Computed values

1. Ti3Pt3Ge2Si (space group Imm2): DFT (PBEsol) (remark: without LO-TO splitting) highest phonon wavenumber at q = 0 (without LO–TO splitting) 344 cm⁻¹
2. Rh4Cu5 (space group I4/mmm), Cu_Rh⁰, Rh-rich environment, 27 atoms per supercell: DFT (PBEsol) E_f -0.2 eV
3. Ti4Nb3Pd (space group Pmmm), V_Nb⁰ (8-fold site), 32-atom simulation cell: r2SCAN+SOC average DOS within approximately ±0.4 eV of the Fermi level 1.264 states/eV per atom
4. KBaHgSb (space group F-43m): DFT (r2SCAN) E_form -0.8 eV per atom
5. V2HfTa2C5 (space group R3m), B_C (next to 3 Hf and 3 Ta), 1-in-20 replacement: DFT (r2SCAN) average DOS within approximately ±0.4 eV of the Fermi level 0.337 states/eV per atom
6. ZrCu4Al8 (space group C2/m): hybrid DFT (HSE06) average DOS within approximately ±0.4 eV of the Fermi level 0.275 states/eV per atom
7. Hf4Zr3C2N5 (space group Cm), S substituting for C (next to 3 Hf and 3 Zr), 1 in 6: DFT (PBEsol) average DOS within approximately ±0.4 eV of the Fermi level 0.291 states/eV per atom
8. LaAuSi (space group Cmcm): PET-OMAD-S (machine-learned potential) VRH shear modulus G 44.45 GPa, E_VRH 113.9 GPa, polycrystalline Poisson's ratio ν (Hill average) 0.281, aggregate compressional wave velocity VP 4.040 km/s, shear sound speed (polycrystalline) 2.231 km/s, Debye temperature from elastic constants 261.9 K
9. Pt3PdTe8 (space group C2/m), S_Te (site 1 of 3), 1-in-24 replacement: hybrid DFT (HSE06) (remark: doubtful: the cells may differ in a second way, such as a distortion that only some of them made, so their differences needn't come from the stated change) average DOS within approximately ±0.4 eV of the Fermi level 0.291 states/eV per atom
10. TaRu2 (space group I41/amd), (001) surface, 18.0 Å film: hybrid DFT (HSE06) theoretical bandgap energy 0.0 eV
11. LaRhGe (space group P6_3/mmc), (11-20) surface, film thickness 4.2 Å: hybrid DFT (HSE06) average DOS within approximately ±0.2 eV of the Fermi level 0.620 states/eV per atom
12. ZrNb2N3 (space group R32), neutral Nb vacancy (site 2 of 2), 48-atom cell, from the pure elements: MACE-MPA-0 (machine-learned potential) E_f 1.0 eV
13. MgMnBi2S4Cl2 (space group C2/m): r2SCAN+rVV10 (remark: not the ground state) hole conductivity effective mass (directional harmonic mean) 0.882 m₀, largest local spin magnetic moment μ_spin 4.472 Bohr magnetons
14. Ta2Se (space group P4/nmm): rev-vdW-DF2 average DOS within approximately ±0.4 eV of the Fermi level 0.592 states/eV per atom
15. Ta3NbC (space group C2/m), (110) surface, 12.5 Å film: r2SCAN+SOC average DOS within approximately ±0.2 eV of the Fermi level 0.748 states/eV per atom
16. MnIn2SnO6 (space group R-3), Sn_In⁰, 30-atom simulation cell: vdW-DF2 (remark: not the ground state) average DOS within approximately ±0.4 eV of the Fermi level 0.054 states/eV per atom, spin polarisation of the electronic states near the Fermi level -12.54 %, total magnetization of the cell 14.89 Bohr magnetons, largest local spin magnetic moment μ_spin 4.452 Bohr magnetons
17. Cd2STe (space group Pmn2_1), (100) surface, film thickness 6.5 Å: HSEsol IP 6.1 eV
18. AgCuHgGeTe4 (space group I-4): DFT (r2SCAN) unit-cell edge length a 6.332 Å, c-axis length 12.13 Å
19. Mn3FePt2Al6 (space group I4mm): PBEsol+DMFT maximum PM-phase persistent d-shell moment 1.759 Bohr magnetons, largest instantaneous d-shell moment m_inst 2.457 Bohr magnetons, mass enhancement factor 2.829
20. Mg3Nb6O11 (space group P-3m1), B_O (next to 1 Mg and 3 Nb), 1-in-22 replacement: DFT (r2SCAN) substitutional energy 7.3 eV
21. BaSn3 (space group P6_3/mmc), (0001) surface, film thickness 10.8 Å: DFT (PBEsol) (remark: doubtful) average DOS within approximately ±0.2 eV of the Fermi level 0.299 states/eV per atom
22. HgZn4Te5 (space group Imm2), (100) surface, 6.5 Å film: hybrid DFT (HSE06) specific surface energy 0.3 J/m2
23. Rb2LiRhH6 (space group P-3m1), neutral Li vacancy, 60-atom cell, from the pure elements: DFT (r2SCAN) E_f 3.7 eV
24. TaCu5 (space group P4/mmm): DFT-LDA theoretical bandgap energy 0.0 eV